First-principles data

Within r²SCAN, a two-dimensional (2D) nanosheet of ordered SnS$_{0.5}$Se$_{0.5}$ [No. 26] (layer count 1) (remark: doubtful: it includes the strain energy of another functional's geometry) is found to have a formation energy of -0.39 eV per atom. Within PET-MAD-S 1.6 (machine-learned potential), GeBi$_2$Te$_4$ [No. 166] (remark: doubtful: it includes the strain energy of another functional's geometry) is found to have a formation energy of -0.21 eV per atom. In experiments on GeBi2Te4 (R-3m), the formation enthalpy is -114 kJ/mol. Mg$_2$SnSiN$_4$ [No. 7] was studied in PET-OMat-S (machine-learned potential), where its formation energy equals -0.77 eV per atom. WTiO4 [Pmma] was studied in r²SCAN (remark: doubtful: it includes the strain energy of another functional's geometry), where its formation energy equals -2.57 eV per atom. Ta6In5 [P63/mmc] was studied in r²SCAN (remark: doubtful: it includes the strain energy of another functional's geometry), where its formation energy equals 0.11 eV per atom. Within AM05, HfWO$_4$ [No. 7] (remark: doubtful: it includes the strain energy of another functional's geometry) is found to have a formation energy of -2.55 eV per atom. Within LDA, GaAlSbAs [No. 8] (remark: doubtful: it includes the strain energy of another functional's geometry) is found to have a formation energy of -0.26 eV per atom. Within GGA-PBEsol, SnHfGeSiO$_8$ [No. 47] (remark: doubtful: it includes the strain energy of another functional's geometry) is found to have a formation energy of -2.25 eV per atom. YScN2 [P4/mmm] was studied in MACE-MPA-0 (machine-learned potential), where its formation energy equals -1.77 eV per atom. rock-salt SnSe [Fm-3m] was studied in GGA-PBE, where its formation energy equals -0.44 eV per atom. Measurements on SnSe (Pnma) find a formation enthalpy of -21.5 kcal/mol (298 K). Within LDA, Zr2As3P [Pm] is found to have a formation energy of -0.98 eV per atom. Within PET-MAD-S 1.6 (machine-learned potential), Na$_2$LiTe$_3$ [No. 63] is found to have a formation energy of -0.83 eV per atom. ordered Si$_{0.5}$Sn$_{0.5}$ [No. 194] was studied in GGA-PBE (remark: doubtful: it includes the strain energy of another functional's geometry), where its formation energy equals 0.40 eV per atom. In4B2P3As3 [Cm] was studied in PET-MAD-S 1.6 (machine-learned potential), where its formation energy equals -0.13 eV per atom. Within GGA-PBE, ordered Hf$_{0.75}$Ti$_{0.25}$O$_2$ [No. 71] (remark: doubtful: it includes the strain energy of another functional's geometry) is found to have a formation energy of -3.30 eV per atom. Within r2SCAN+D3(BJ), a two-dimensional (2D) nanosheet of ordered WSe$_{1.5}$S$_{0.5}$ [No. 8] (layer count 1) (remark: doubtful: it includes the strain energy of another functional's geometry) is found to have a formation energy of -0.62 eV per atom. Within SCAN, Cd$_2$Sn$_4$S$_3$Se$_3$ [No. 10] (remark: doubtful: it includes the strain energy of another functional's geometry) is found to have a formation energy of -0.43 eV per atom. Within GGA-PBEsol, Tl$_3$Ag [No. 225] is found to have a formation energy of 0.14 eV per atom. Mg3ZnSi2O8 [P-3m1] was studied in vdW-DF, where its formation energy equals -2.69 eV per atom. Within GGA-PBE, Ba$_2$HfTaO$_6$ [No. 123] is found to have a formation energy of -3.14 eV per atom. Within SCAN, ordered CuI$_{0.25}$Cl$_{0.75}$ [No. 215] (remark: doubtful: it includes the strain energy of another functional's geometry) is found to have a formation energy of -0.44 eV per atom. Within r2SCAN+D3(BJ), SnPtS$_2$Se$_2$ [No. 10] is found to have a formation energy of -0.51 eV per atom. CoNbO$_4$ [No. 12] was studied in GGA-PBEsol, where its formation energy equals -2.05 eV per atom. ordered Ga$_{0.25}$Al$_{0.75}$Sb [No. 38] was studied in optB88-vdW (remark: doubtful: it includes the strain energy of another functional's geometry), where its formation energy equals -0.25 eV per atom. LiMg$_2$Sn [No. 8] was studied in GGA-PBEsol (remark: doubtful: it includes the strain energy of another functional's geometry), where its formation energy equals -0.15 eV per atom. Within LAK, ordered Sn$_{0.75}$Si$_{0.25}$ [No. 122] (remark: doubtful: it includes the strain energy of another functional's geometry) is found to have a formation energy of 0.51 eV per atom. CdHg$_3$Zn$_2$Te$_6$ [No. 1] was studied in PET-MAD-S 1.6 (machine-learned potential), where its formation energy equals -0.40 eV per atom. Within r²SCAN, Li$_2$AlBS$_4$ [No. 82] (remark: doubtful: it includes the strain energy of another functional's geometry) is found to have a formation energy of -1.19 eV per atom. Within GGA-PBEsol, monoclinic Ga₈InAlSb₁₀ [Pm] is found to have a formation energy of -0.10 eV per atom. TiO [P-62m] was studied in GGA-PBE, where its formation energy equals -2.58 eV per atom. Experiment gives TiO (phase not stated) a formation enthalpy of -542.7 kJ/mol (298.15 K). Rb$_4$B$_4$Se$_9$S$_3$ [No. 1] was studied in PET-MAD-S 1.6+D3(BJ) (machine-learned potential), where its formation energy equals -0.75 eV per atom. VNbO$_4$ [No. 31] was studied in LDA, where its formation energy equals -2.85 eV per atom.